Simulation summary

| Crystal | Theory | Remark | Valence band step from the substrate to the film [eV] | Conduction band step from the substrate to the film [eV] |
|---|---|---|---|---|
| Fm-3m Na2O(111) on P63/mmc MoSe2(0001) | r²SCAN+rVV10 with HSE06 band edges | - | 0.282 | 2.47 |
| trigonal BaMg₂Sb₂(0001)/rhombohedral YOF(0001) | r²SCAN+rVV10 with HSE06 band edges | - | 4.30 | -1.20 |
| cubic Ca₄Al₆O₁₃(100)/cubic Li₃NbO₄(100) | r²SCAN+rVV10 with HSE06 band edges | - | -0.401 | -0.289 |
| monoclinic HfO₂(101̄)/tetragonal Sr₃SiO₅(100), fit 2 | r²SCAN+rVV10 with HSE06 band edges | - | -1.10 | -1.05 |
| cubic BP(111)B/trigonal SnSe₂(0001) | r²SCAN+rVV10 with HSE06 band edges | - | 0.267 | 0.948 |
| I-42d AgGaSe2(101) on I4/mmm Ba2HfS4(110) | r²SCAN+rVV10 with HSE06 band edges | - | 0.904 | 0.669 |
| cubic TlBr(100)/cubic Cu₃VSe₄(100) | r²SCAN+rVV10 with HSE06 band edges | - | -0.339 | -0.185 |
| monoclinic NdS₂(100)/tetragonal InGaP₂(001) [zincblende (100)] | r²SCAN+rVV10 with HSE06 band edges | 4f levels left out | -0.844 | -1.61 |
| cubic BAs(110)/cubic BeS(110) | r²SCAN+rVV10 with HSE06 band edges | - | 2.56 | 0.239 |
| cubic LiI(110)/cubic InP(110), fit 2 | r²SCAN+rVV10 with HSE06 band edges | - | -1.04 | 2.54 |
| orthorhombic SiS₂(010)/cubic CsPbCl₃(100) | r²SCAN+rVV10 with HSE06 band edges | - | -2.11 | 0.211 |
| cubic Mg₂Sn(111)/cubic GaAs(111)A, fit 3 | r²SCAN+rVV10 with HSE06 band edges | - | 0.674 | -0.591 |
| rhombohedral Sb₂Te₃(0001)/trigonal La₂O₃(011̄1) | r²SCAN+rVV10 with HSE06 band edges | - | 1.41 | -3.65 |
| rhombohedral Ba₃Nb₂O₈(011̄2)/orthorhombic Bi₂O₂S(110) | r²SCAN+rVV10 with HSE06 band edges | - | -2.31 | 2.55 |
| R-3m Al4C3(0001) on F-43m BP(110), fit 3 | r²SCAN+rVV10 with HSE06 band edges | - | 0.387 | 0.580 |
| P4/nmm ThOS(001) on Fd-3m Ge(100) | r²SCAN+rVV10 with HSE06 band edges | - | -2.21 | -1.04 |